{"compound": "Cu3AsS4", "space_group": "P-43m, No. 215", "system": "r2SCAN lattice parameters and atomic positions", "method": "r2SCAN + SOC", "specific Sharvin conductance, (001) plane [×10¹⁵ S/m²]": 0.178, "specific Sharvin conductance, (110) plane [×10¹⁵ S/m²]": 0.183, "specific Sharvin conductance, (111) plane [×10¹⁵ S/m²]": 0.179}
{"compound": "C_i in a stack of amorphous SiO2 between Mo(110) electrodes at 1.8 excess O per square nanometre", "system": "in the outermost atomic layer of the electrode at interface 1, areal density 8.9×10¹³ cm⁻²", "method": "PBEsol", "remark": "one site in one model; includes a wider rearrangement of the stack; not checked against measurements", "formation energy at the electrode's Fermi level (against graphite) [eV]": -0.49}
{"compound": "amorphous InGaZnO4", "system": "O atom (bonded to 2 In and 1 Ga; 3.43 Å from the defect) at interstitial H (charge -1; as a hydroxyl; nearest metals Ga at 2.4 Å, Zn at 2.6 Å, In at 2.8 Å, Ga at 3.1 Å and Zn at 3.3 Å)", "method": "r2SCAN", "remark": "not checked against measurements; a learned potential made the glass; metals trap two of the electrons, and in HSE06 such forms are almost never as stable as charge +1; includes a lasting rearrangement of the glass; without the cell's charged background, about 0.2 eV higher per unit of positive charge; with the core hole its sign may differ", "O 1s BE shift (initial state only) vs. mean O BE of the defect-free film [eV]": -0.09, "O 1s BE shift (initial state only, same atom, defective minus pristine) [eV]": -0.16}
{"compound": "hydroxylated bixbyite Y2O3(111) slab with 3.1 OH_br per nm² plus 2.1 adsorbed HF per nm²", "system": "surface unit cell of 1.94 nm²", "method": "rev-vdW-DF2//r2SCAN+rVV10", "vacuum level shift relative to the unmodified surface, referenced to the electrostatic potential deep in the slab [eV]": -0.58}
{"compound": "Ir (fcc) sigma-9 (114)[1-10] symmetric tilt boundary containing Si", "system": "solute on the roomiest Ir site, 1.25 nm² of boundary per solute atom", "method": "r2SCAN", "remark": "this method missed its lab check", "dopant or impurity segregation energy, bulk Ir substitutional site as zero (negative if trapped) [eV]": -0.27}
{"compound": "gaseous BMe2(OSiMe3)", "system": "name: dimethyl(trimethylsiloxy)borane", "method": "r2SCAN-D4//ωB97X-D3(BJ)", "remark": "not checked against measurements", "vertical ionisation energy (VIE) [eV]": 9.06, "adiabatic ionisation potential (AIP) [eV]": 8.64}
{"compound": "Co(CO)2⁻ formation from gaseous Co(CO)3 by electron-induced dipolar dissociation with loss of CO⁺", "method": "PBE0-D3(BJ)//ωB97X-D3(BJ)", "remark": "not checked against measurements; a ground state's spin is unsure", "thermodynamic energy threshold E_thr at 0 K [eV]": 14.52}
{"compound": "Y + Nb system (two neutral atoms in free space)", "system": "unrestricted formalism, lowest electronic state obtained", "method": "scalar-relativistic Hartree-Fock", "remark": "the basis may hold a barely bound electron too tightly; unlike r2SCAN's", "net unpaired electron count at an internuclear distance of 0.35 Å": 2}
{"compound": "gaseous SO", "system": "name: sulfur monoxide", "method": "ωB97X-D3(BJ)", "distance between S and O [Å]": 1.480}
{"compound": "diamond cubic Si", "space_group": "Fd-3m, No. 227", "system": "complex of an Au substitutional and a B substitutional, charge 0, spin 1, about C1 symmetry, nucleus: Si with 4 Si at 2.35 to 2.36 Å, 6.81 Å from the atom with the most spin", "method": "HSE06", "remark": "the ground state is unsure; the isotropic part lacks core polarization", "eigenvalue of A(²⁹Si) closest to zero [MHz]": -7.55, "middle principal silicon-29 HFC value by magnitude [MHz]": -7.85, "²⁹Si HF tensor principal value A_ii (largest in magnitude) [MHz]": -13.9}
{"compound": "Ag", "space_group": "Fm-3m, No. 225", "system": "atomic chlorine adsorbed on the (111) surface, chlorine coverage of one atom per 8.6 Å of step, on unreconstructed vicinal (332) with terraces of width 13.2 Å and close-packed B steps exposing triangular microfacets", "method": "r2SCAN+rVV10 on rescaled PBEsol geometries", "remark": "not checked against measurements", "step-edge binding energy E_b (most favourable terrace site to most favourable step site, positive for attraction to the step) [eV]": 0.15, "change in step energy per unit length on moving Cl from the terrace to the step [meV/Å]": -18, "base-10 logarithm of the occupation of the most favourable step site relative to the most favourable terrace site (dilute Boltzmann approximation, 25 °C)": 2.6, "base-10 logarithm of the occupation of the most favourable step site relative to the most favourable terrace site (dilute Boltzmann approximation, 200 °C)": 1.6, "base-10 logarithm of the occupation of the most favourable step site relative to the most favourable terrace site (dilute Boltzmann approximation, 400 °C)": 1.1}
{"compound": "w-GaN:Sb with Sb at 4.17% of cation sites", "system": "relaxed lattice parameters and positions (zero stress), one Ga46Sb2N48 SQS, no configurational averaging", "method": "r2SCAN+rVV10", "remark": "this method missed its lab check", "ε_xx^∞ (x ⊥ c)": 5.78, "ε_zz^∞ (z ∥ c)": 5.97}
{"compound": "SiF3–CH3 + HF2⁻(aq) (Si–C cleavage, low-k SiCOH cluster model)", "system": "plus 2 explicit H2O, etchant conc. 1 M, proceeding associatively", "method": "ωB97M-V/SMD//B3LYP-D4", "remark": "this method missed its lab check", "relative Gibbs energy of the pre-reactive complex (25 °C, separated reactants as zero) [kJ mol⁻¹]": 26.6, "Gibbs free energy of the first transition state (Si-F bond formation and H transfer) relative to the separated reactants at 25 °C [kJ mol⁻¹]": 30.7, "relative Gibbs energy of intermediate 1 (adduct, 25 °C, separated reactants = 0) [kJ mol⁻¹]": 6.3, "free energy of intermediate 2 (an adduct) with respect to the isolated reactants at 25 °C [kJ mol⁻¹]": 38.7, "Gibbs energy of the third transition state relative to the separated reactants (Si-C breaks and H transfer, 25 °C) [kJ/mol]": 115.2, "ΔG of the product complex vs. separated reactants (25 °C) [kJ mol⁻¹]": -122.0}
{"compound": "reaction Al(CH3CH(CH2)CH3)(acac)* → Al(acac)* + CH3CH(CH2)CH3* on Al-terminated θ-CuAl2(001)", "system": "acac: acetylacetonate", "method": "harmonic transition-state theory on RPBE//rev-vdW-DF2", "log10 of the rate constant of the forward reaction in s⁻¹ at 200 °C": 1.3, "log10 of the rate constant of the forward reaction in s⁻¹ at 300 °C": 3.6, "log10 of the rate constant of the forward reaction in s⁻¹ at 400 °C": 5.2}
{"compound": "amorphous Al2O3 with 7.2 OH per nm²", "system": "reaction Mo(CO)6 → Mo(CO)5* + CO at a full inhibitor layer of iodoethane (bound by EtI + H* → C2H5* + HI; 4.5 per nm²), 1.11 nm² cell", "method": "optB88-vdW//r2SCAN+rVV10", "remark": "not checked against measurements; one patch of a glass that a learned potential made; the slab has a lower form", "final-state energy with products adsorbed, relative to reactants at infinite separation [eV]": 1.31, "ΔE_rxn (separated reactants → separated products) [eV]": 1.33}
{"compound": "V_O near the m-HfO2(001)/a-SiO2 interface", "system": "6.0 Å into the amorphous SiO2 from interface 1, total charge 0, reaction: Si-Si + H2 → Si-H + H-Si", "method": "RPBE", "remark": "one path at one site in one model; an end point may not be fully relaxed; not checked against measurements", "saddle-point energy relative to the neutral site and H2 at infinite separation [eV]": 2.80, "relative energy of the final state (zero: separated neutral site and H2 gas molecule) [eV]": 0.41}